Compound	Space group	Case	Theory	Remark	Defect formation energy [eV]
TaNbO₅	Pmc2₁, no. 26	neutral Ta_Nb defect, 28-atom supercell, referenced to the pure elements	PET-OMat-S (machine-learned potential)	-	-1.02
Y₂InGaAl₂N₆	P1, no. 1	neutral In_Y defect (site 1 of 2), 36-atom supercell, referenced to the pure elements	PET-OMat-S (machine-learned potential)	-	3.07
YScIn2N4	P4/mmm	neutral N vacancy (next to 2 In and 4 Y), 32-atom cell, from the pure elements	PBE	doubtful: it includes the strain energy of another functional's geometry	2.02
SnSi3O8	C2	neutral O vacancy (site 4 of 4), 24-atom cell, from the pure elements	PBEsol	-	3.58
In₃GaTe₂Se₂	P3m1, no. 156	neutral In_Te defect (next to 3 Ga), 32-atom supercell, referenced to the pure elements	r²SCAN+D3(BJ)	doubtful: it includes the strain energy of another functional's geometry	2.22
HfTaS₃Se	P3m1, no. 156	neutral Hᵢ defect, 24-atom supercell, referenced to the pure elements	rev-vdW-DF2	doubtful: it includes the strain energy of another functional's geometry	0.48
In2AlSb2As	P3m1	neutral In-on-Al antisite, 24-atom cell, from the pure elements	PBEsol	-	0.21
VNbC2	R-3m	neutral V-on-Nb antisite, 28-atom cell, from the pure elements	LAK	doubtful: it includes the strain energy of another functional's geometry	-0.13
Hf₂Au	I4/mmm, no. 139	neutral Hᵢ defect, -0.75% biaxial (001) strain, 27-atom supercell, Hf-rich conditions	r2SCAN	-	-0.46
C54-TiSi₂	-	neutral Vac_Ti defect, 36-atom cell, Ti-rich growth conditions	PBE	doubtful: it includes the strain energy of another functional's geometry	3.82
BaCd₂Sb₂	P-3m1, no. 164	neutral Vac_Ba defect, 30-atom supercell, referenced to the pure elements	PBEsol	doubtful: it includes the strain energy of another functional's geometry	4.07
Ta₂CN	P3m1, no. 156	neutral Vac_C defect, 36-atom supercell, referenced to the pure elements	r2SCAN	-	0.35
NaYS₂	R-3m, no. 166	neutral Vac_Y defect, 28-atom supercell, referenced to the pure elements	LDA	doubtful: it includes the strain energy of another functional's geometry	10.31
rutile-type RhO₂	-	neutral Vac_Rh defect, 24-atom cell, O-rich growth conditions	r2SCAN	-	3.10
orthorhombic PdSe2	Pbca	neutral Cu interstitial, 24-atom cell, Se-rich	optB88-vdW	doubtful: it includes the strain energy of another functional's geometry	0.96
cristobalite-type BPO₄	I-4, no. 82	neutral Vac_O defect, 30-atom supercell, referenced to the pure elements	LDA	doubtful: it includes the strain energy of another functional's geometry	4.96
Ag₃In	P-3m1, no. 164	neutral In_Ag defect (next to 12 Ag), 36-atom cell, Ag-rich growth conditions	PBEsol	-	-0.43
Pb₄C₃Ge	P-4m2, no. 115	neutral C_Pb defect (next to 2 C), 32-atom supercell, referenced to the pure elements	PBEsol	-	-1.44
Ba₂ZrSnO₆	P4/mmm, no. 123	neutral Vac_O defect (next to 2 Zr), 30-atom supercell, referenced to the pure elements	SevenNet-l3i5 (machine-learned potential)	-	5.77
GeTe	Cm	neutral Ge-on-Te antisite, under -1.6% of biaxial strain in the (10-10) plane, 32-atom cell, Ge-rich	SCAN	doubtful: it includes the strain energy of another functional's geometry	1.18
TiTaWN₃	P3m1, no. 156	neutral Vac_N defect (next to 3 Ta and 3 W), 24-atom supercell, referenced to the pure elements	r2SCAN	-	4.02
AuCd	R-3m	neutral Cd-on-Au antisite, 32-atom cell, Au-rich	PET-OMat-S (machine-learned potential)	-	0.19
Sc2Se2Te	R3m	neutral Se vacancy (3-fold site), under -1% of biaxial strain in the (0001) plane, 35-atom cell, from the pure elements	revPBE	doubtful: it includes the strain energy of another functional's geometry	3.20
CuAu-ordered AgInSe₂	P-4m2, no. 115	neutral Fᵢ defect, 32-atom supercell, referenced to the pure elements	SevenNet-l3i5+D3(BJ) (machine-learned potential)	-	-1.36
Ga₂Al₃AsSb₄	Cm, no. 8	neutral Vac_Al defect (site 1 of 3), 30-atom supercell, referenced to the pure elements	SevenNet-l3i5 (machine-learned potential)	-	1.33
Ta₃NbC₄	Cmmm, no. 65	neutral Nb_Ta defect (site 1 of 2), 32-atom supercell, referenced to the pure elements	r2SCAN	-	0.07
Pb₃S₂Se	P-3m1, no. 164	neutral Vac_S defect, 24-atom supercell, referenced to the pure elements	RPBE	doubtful: it includes the strain energy of another functional's geometry	1.61
Y₂C₂IBr	-	neutral Br_I defect in a sheet, 24-atom supercell, referenced to the pure elements	PBEsol	doubtful: it includes the strain energy of another functional's geometry	-0.57
HgZnGa₄S₈	P1, no. 1	neutral Vac_S defect (site 1 of 4), 28-atom supercell, referenced to the pure elements	PBE	-	2.53
Al₄N₃P	Pm, no. 6	neutral Vac_Al defect (site 4 of 4), +1.5% biaxial strain in the (001) plane of the ordered structure, 32-atom supercell, referenced to the pure elements	PBE	-	6.16
Zr4CN3	Pmmm	neutral C vacancy, 32-atom cell, from the pure elements	MACE-MPA-0 (machine-learned potential)	-	1.79
infinite-layer CaCuO₂	-	neutral Vac_O defect, 32-atom supercell, referenced to the pure elements	AM05	doubtful: it includes the strain energy of another functional's geometry	2.30